Computed values

OH-terminated α-cristobalite SiO2(101) bearing 4.9 single Si–OH groups per square nanometer, N atom (in C6H14NSi; bonded to 2 C and Si; accepting an H bond from O) of the adsorbed product of the step O-H* + SiMe3(NC4H8) → O-SiMe2(NC4H8)* + CH4, θ = 0.61 nm⁻² by r2SCAN+rVV10 (remark: the product may have lower forms) → bond length N-C 1.48 Å, bond length N-Si 1.76 Å, hydrogen-bond length from H to its acceptor (accepted from O) 1.58 Å, height above the adsorbate-free surface's top heavy atom 1.6 Å
t-Hf0.5Zr0.5O2:Sc (P42/nmc) with 6.25% Sc on the cation sublattice and 1.56% charge-compensating V_O on the O sublattice, lattice-matched to the polar phase's (001) plane under -3% biaxial strain, own minimum-energy orientation, cation disorder from a single Hf15Zr15Sc2O63 SQS by r2SCAN+rVV10 (remark: this method missed its lab check) → mean static permittivity (at fixed strain) 40.5, static permittivity normal to the film (at fixed strain, with its fourfold axis along the film's normal) 18.3, lowest principal static permittivity (at fixed strain) 18.3, middle principal static permittivity (at fixed strain) 45.6, highest principal static permittivity (at fixed strain) 57.5
diamond cubic Si in Fd-3m, interstitial Si, charge -1, spin 1/2, about C2v symmetry, nucleus: Si with 4 Si at 2.35 to 2.36 Å, 6.72 Å from the atom with the most spin, mean of 4 alike by HSE06 (remark: probably depends on the cell's size; sensitive to the k-mesh; rough, as it's sensitive to the k-mesh; the isotropic part lacks core polarization) → isotropic ²⁹Si hyperfine coupling a -6.49 MHz, axial ²⁹Si hyperfine coupling b (A∥ = a + 2b) -0.28 MHz
AlZr2 in #140, r2SCAN-optimized geometry by HSE06 → mean Fermi velocity 4.42 ×10⁵ m/s
gaseous LaH⁺, doublet, cation of: lanthanum monohydride by ωB97X-D3(BJ) → La-H distance 2.042 Å
ferroelectric o-phase (Pca21) Hf0.5Zr0.5O2 (001) layer between two grounded Ti-terminated TiN (111) contacts, single-domain ordered alloy with 8 cation layers, abrupt contacts to rock-salt TiN strained to the film's lattice, zero of polarization at cubic fluorite, polarized toward the top contact, where 1/2 N is added per outermost cation by r2SCAN+rVV10 (remark: not checked against measurements; a band edge is near the Fermi level in r2SCAN+rVV10, so carriers may spill into the film) → out-of-plane electric field in the film (negative if it opposes the polarization) -3.0 MV/cm
the intermediate in the aqueous cleavage of the Ge-H bond of Ge(SiH3)2F-H (a cluster model of SiGe) by F⁻, 3 further explicit waters, etchant at 1 mol/L, associative path; at this point: adduct by ωB97M-V/SMD//B3LYP-D4 → Ge-H Wiberg bond order (bond to the leaving group) 0.95, intrinsic atomic orbital charge on the central Ge 0.49 e, intrinsic atomic orbital charge on the leaving H -0.08 e, Ge-O Wiberg bond order (new bond) 0.52
rutile (TiO2), Fe at the Ti position, charge +1, spin 3/2, about C2v symmetry, nucleus: O with 3 Ti at 1.88 to 2.20 Å, 4.34 Å from the atom with the most spin by DD-PBE0 on HSE06 geometries (remark: this charge is never the stable one; the ground state is unsure) → isotropic ¹⁷O hyperfine coupling a 0.25 MHz, axial ¹⁷O hyperfine coupling b (A∥ = a + 2b) 0.29 MHz, quadrupole coupling eQVzz/h of ¹⁷O -2.17 MHz, net spin on the atom (in its Voronoi cell) -0.004 electrons
amorphous In-Zn oxide (In:Zn = 1:1), O atom (bonded to 1 In and 3 Zn; 3.10 Å from the defect) at an O vacancy holding one H (charge +1; as H on metal; the missing O was bonded to 1 In and 3 Zn; nearest metals Zn at 1.9 Å, Zn at 2.0 Å, Zn at 2.2 Å, In at 2.4 Å and Zn at 3.0 Å) by r2SCAN (remark: not checked against measurements; a learned potential made the glass; without the cell's charged background, about 0.2 eV higher per unit of positive charge; with the core hole its sign may differ) → initial-state O 1s binding-energy shift (relative to its element's mean in the defect-free film) -0.04 eV, initial-state O 1s binding-energy shift (relative to the same atom without the defect) 0.12 eV
RuSi in #221, random substitution of ruthenium by silicon, concentration 6% on the ruthenium sublattice, 2.8 per 100 sites overall, frozen ions, orientationally averaged by PBEsol + Kubo-Greenwood (remark: not checked against measurements; the extrapolation to zero broadening is over 20% unsure) → residual resistivity 23.6 μΩ cm, residual resistivity per defect concentration 8.3 μΩ cm per % of sites
Al2O3 (amorphous, bare surface), Cl atom (in Cl3Ti; bonded to Ti; Cl-Ti 2.22 Å) of reacted TiCl4 (split into Cl3Ti (on Al and O) and Cl (on Al)), θ = 0.90 nm⁻² by PBEsol ΔSCF on r2SCAN+rVV10 geometries (remark: its lab check passed, but had no case like this; one small patch, and a learned potential made the glass; other products may be lower) → core-level Cl 2p3/2 binding energy (from the vacuum level of the adsorbate-free surface, calibrated to one measured line) 204.85 eV
gaseous Mo(SiH3)F5, name: pentafluoro(silyl)molybdenum by ωB97X-D3(BJ) → largest F-Mo-Si angle 126 degrees
the reaction CH3C(O)CHC(CH2)O* + O* → CH2C(O)CHC(CH2)O* + OH* on Co(0001) by RPBE//rev-vdW-DF2 (remark: the barrier may be too low, as DFT didn't follow the whole path) → activation barrier from the separately adsorbed reactants 0.94 eV
bare Mo(110) slab, reaction Mo(NMe2)4 → C8H23MoN4* + H* (by C-H scission; Mo(NMe2)4 = tetrakis(dimethylamido)molybdenum) at a full inhibitor layer of aniline (bound by aniline → C6H6N* + ½ H2; 2.6 per nm²), lateral cell area 1.54 nm², under 10 Pa of gas by transition-state theory on r2SCAN+rVV10 (remark: not checked against measurements; an unconfirmed saddle; assumes that the H is carried off; other bonds change too; the inhibitors move aside, over an unknown barrier; with estimated vibrations) → log10 of the net rate per site in s⁻¹, ignoring competing reactions (150 °C) -20.2, log10 of the net rate per site in s⁻¹, ignoring competing reactions (250 °C) -17.4, log10 of the net rate per site in s⁻¹, ignoring competing reactions (350 °C) -15.4
amorphous Ti5Si3, melt-quenched, atoms at rest by r2SCAN + Kubo-Greenwood on PBEsol geometries (remark: this method missed its lab check on glasses; a learned potential made the glass) → residual resistivity 208 μΩ cm
wurtzite Al0.67Sc0.33N with Hf on 2.08% of the cation sites and C on 2.08% of the anion sites, stress-free, one quasi-random Al31Sc16HfCN47 cell, single domain by r2SCAN+rVV10 (remark: not checked against measurements) → elastic constant C11 309 GPa, elastic constant C12 155 GPa, elastic constant C13 134 GPa, elastic constant C33 197 GPa, elastic constant C44 107 GPa